DFT results

RbCu4Se4 (Cmmm) by DFT (r2SCAN) → formation energy from the elements -0.45 eV per atom
KZn(BH4)3 (R3) by DFT (r2SCAN) → formation energy from the elements -0.20 eV per atom
CoMn2O5(OH) (Pmn21) by r2SCAN+rVV10 → formation energy from the elements -1.73 eV per atom
Co4NiRu (P-6) by DFT (r2SCAN) → formation energy from the elements 0.09 eV per atom
MgBr2·2H2O (C2/m) by r2SCAN+D3 → formation energy from the elements -1.34 eV per atom
K2Be(CO3)2 (C2/c) by r2SCAN+rVV10 → formation energy from the elements -2.04 eV per atom
TbZr3NbGa3 (C2/m) by DFT (PBE) → formation energy from the elements -0.45 eV per atom
Fe2CrO3F3 (R-3) by r2SCAN+U → formation energy from the elements -2.25 eV per atom
LiCoPO4 (Pc) by r2SCAN+U → formation energy from the elements -2.28 eV per atom
TbScO3 (Pnma) by DFT (PBE) → formation energy from the elements -3.52 eV per atom
CoGa2F9 (C2/m) by r2SCAN+U → formation energy from the elements -2.62 eV per atom
V4Ni2ZnB4 (Immm) by DFT (r2SCAN) → formation energy from the elements -0.65 eV per atom
Pb2MnWO6 (lead manganese tungstate) (R3m) by r2SCAN+U → formation energy from the elements -1.87 eV per atom
cubic perovskite LaCuO3 by DFT (PBE) → formation energy from the elements -1.95 eV per atom
Na2PtSe2 (Cmc21) by r2SCAN+rVV10 → formation energy from the elements -0.94 eV per atom
V4BeSiSb2 (I4/mcm) by DFT (r2SCAN) → formation energy from the elements -0.19 eV per atom
Gd3Yb3Tl2N (R3m) by DFT (r2SCAN) → formation energy from the elements -0.68 eV per atom
GdTa2Ge (Cmcm) by DFT (r2SCAN) → formation energy from the elements -0.48 eV per atom
AcP3O9 (C2221) by r2SCAN0 → formation energy from the elements -2.83 eV per atom
NaBaFe4As4 (Cmmm) by DFT (r2SCAN) → formation energy from the elements -0.50 eV per atom
VO2F (Pm) by r2SCAN+U+rVV10 → formation energy from the elements -2.42 eV per atom
NaNbO3 (P21/c) by DFT (PBE) → formation energy from the elements -2.44 eV per atom; vs measured: NaNbO3 (orthorhombic, Pbcm): formation enthalpy -1287 kJ/mol (298 K)
NaNbS2 (P63/mmc) by DFT (r2SCAN) → formation energy from the elements -1.43 eV per atom
BaNi2Sn2 (I4/mmm) by DFT (r2SCAN) → formation energy from the elements -0.38 eV per atom
LiMnN (P21/c) by DFT (r2SCAN) → formation energy from the elements -0.59 eV per atom
ZrGeTe3 (Pnma) by r2SCAN+D4 → formation energy from the elements -0.63 eV per atom
La2MgAg2 (P4/mbm) by DFT (r2SCAN) → formation energy from the elements -0.26 eV per atom
Nd3Mn4Rh9B2 (P6/mmm) by DFT (r2SCAN) → formation energy from the elements -0.61 eV per atom
FePO4 (C2221) by r2SCAN+U → formation energy from the elements -2.17 eV per atom; vs measured: FePO4 (heterosite, Pnma): formation enthalpy -299.6 kcal/mol
Ac2NiO4 (I4/mmm) by r2SCAN+U+rVV10 → formation energy from the elements -3.02 eV per atom
TaOsIr (P63/mmc) by DFT (r2SCAN) → formation energy from the elements -0.42 eV per atom
KZnSb (P4/nmm) by DFT (PBE) → formation energy from the elements -0.37 eV per atom